Calculated properties

scandium and phosphorus co-doped Hf$_{0.5}$Zr$_{0.5}$O$_{2}$, antipolar orthorhombic phase (Pbca), at 3.12% and 3.12% of cation sites, respectively, stress-free, one quasi-random Hf15Zr15ScPO64 cell / LDA (remark: not checked against measurements) / energy above the polar orthorhombic phase (Pca2_1) -2.2 meV per formula unit
H-covered Ge(111) with one adatom bound to each topmost Ge, etch step (*Ge)SiH2F + HCl(g) → *GeH + SiH2ClF(g) (HCl breaking the last Si-Ge back bond), 1.25 nm² cell / HSE06-D3(BJ)//r2SCAN+rVV10 with a ωB97M-V cluster correction (remark: not checked against measurements) / energy of adsorption before reaction (negative = favourable) -0.23 eV / E$_{rxn}$ (non-interacting products minus non-interacting reactants) -0.65 eV / energy of the adsorbed products relative to the separated reactants -0.89 eV / E$_{des}$ of the gaseous product 0.24 eV
amorphous In-Zn-O with In:Zn = 1:5, O atom (bonded to 1 In and 3 Zn; 3.55 Å from the defect) at an O vacancy holding one H (charge +1; as H on metal; the missing O was bonded to 2 In and 1 Zn; nearest metals Zn at 2.0 Å, In at 2.1 Å, In at 2.5 Å, Zn at 2.8 Å and Zn at 3.2 Å) / r2SCAN (remark: not checked against measurements; a learned potential made the glass; without the cell's charged background, about 0.2 eV higher per unit of positive charge; with the core hole its sign may differ) / initial-state O 1s core-level binding energy shift relative to the O average in the defect-free film -0.05 eV / initial-state contribution to the O 1s binding energy shift, referenced to the same atom with no defect present 0.07 eV
magnesium- and titanium-codoped wurtzite Al$_{0.67}$Sc$_{0.33}$N, with 4.17% and 4.17% of cation sites occupied, respectively, stress-free, one quasi-random Al28Sc16Ti2Mg2N48 cell, uniform polarization reversal through the layered hexagonal structure / r2SCAN (remark: the same calculation in r2SCAN+rVV10 missed its lab check; real films switch at far lower fields) / E$_{c}$,int from the path's maximum slope, forward direction 10.2 MV/cm / ideal coercive field from the steepest point of the switching energy profile, backward 9.6 MV/cm
reaction H2* + I* → HI* + H* on Al-terminated D023-ZrAl3(110) / optB88-vdW//rev-vdW-DF2 (remark: the same calculation in rev-vdW-DF2 missed its lab check) / activation energy relative to the separately adsorbed reactants 1.61 eV
Si-N bond-breaking reaction in wet etching of silicon nitride by aqueous F⁻ (cluster model Si(OH)$_{3}$-NHSiH$_{3}$), 2 further explicit waters, etchant at 1 mol/L, an alternative to the lowest path found, associative path / ωB97M-V/C-PCM//B3LYP-D4 (remark: this method missed its lab check; ωB97M-V's Si-N barriers are far below those from measured etch rates) / activation free energy at 25 °C (largest rise from the reactants or any earlier minimum) 61.1 kJ/mol
a regular Ga-O bond near the interface of Al2SiO5 on GaN(0001), 0.1 Å into the amorphous Al2SiO5 from interface 1, the Ga face, (0001), of GaN against Al2SiO5, total charge 0, reaction: Ga-O + H2 → Ga-H + H-O / RPBE (remark: one path at one site in one model; not checked against measurements) / initial-state energy on the reaction path, measured from the bare neutral site and isolated H$_{2}$ 1.35 eV / energy of the transition state with respect to the neutral site plus free H$_{2}$ 2.60 eV
bare Al(111), surface Al atom (bonded to 6 Al, and to N of the adsorbate; 0.7 Å above the adsorbate-free surface's top heavy atom) beside the adsorbed product of the step SiH3(NiPr2) → SiH3* + NiPr2*, coverage 0.91 per nm² / PBEsol ΔSCF on r2SCAN+rVV10 geometries (remark: its lab check passed, but had no case like this; the product may have lower forms) / Al 2p3/2 core-level binding energy (CLBE, Fermi-level reference, aligned to one measured peak) 72.74 eV / XPS chemical shift of Al 2p3/2 from the substrate component 0.10 eV
unmodified platinum (111), ordered monolayer of the alkyne C10H18 (R-C≡CH → RCC* + ½ H2, R = octyl), 3.75 molecules per nm², 1 per cell / rev-vdW-DF2 (remark: not checked against measurements) / ΔE$_{rxn}$ per molecule (vs uncoated surface + gas, negative if favourable) -1.89 eV / area-normalized reaction energy with respect to the uncoated substrate and the vapor (negative values favorable) -7.1 eV/nm² / surface work function prior to functionalisation 5.99 eV
the reaction SiH2Cl2* → SiHCl2* + H* on Ru/Si-terminated CsCl-type RuSi(110) precovered with 16.5 Ru per nm², 0.97 nm² cell / harmonic transition-state theory on optB88-vdW//rev-vdW-DF2 (remark: the same calculation in rev-vdW-DF2 missed its lab check on clean surfaces' barriers; the surface itself rearranges; the program warned about an electronic state; no saddle was found on the path; further bonds break past the saddle) / log10 of the reactive uptake coefficient per gas-surface collision at T = 300 °C 0.0
1.56 at.% Be-substituted Ge (Fd-3m, impurity density 6.8×10²⁰ cm⁻³), periodic array of neutral dopants, at the undoped r2SCAN lattice, no spin-orbit coupling, conduction band edge taken at L / r2SCAN (remark: not checked against measurements) / CBM-referenced Gamma-valley energy of the dopant-free host -0.062 eV / change in Γ-valley energy upon doping, measured from the conduction band edge 0.058 eV / CBM-referenced energy of the pristine host's conduction valley at 0.81 of the Γ→X path 0.346 eV / change in E$_{valley}$ − E$_{c}$ on doping for the conduction valley at k = 0.81 ΓX -0.017 eV
a-In–Ga–Zn–O with cation ratio In:Ga:Zn = 10:1:1, In atom (bonded to 4 O; to 5 O without the defect; 2.49 Å from the defect) at an O vacancy holding one H (charge +1; as H on metal; the missing O was bonded to 3 In and 1 Ga; nearest metals Ga at 1.8 Å, In at 2.2 Å, In at 2.5 Å, In at 2.8 Å and In at 3.6 Å) / LAK on r2SCAN geometries (remark: such values missed their lab check, which had only other elements; a learned potential made the glass; the structure isn't a minimum in HSE06) / ¹¹⁵In C_Q 242 MHz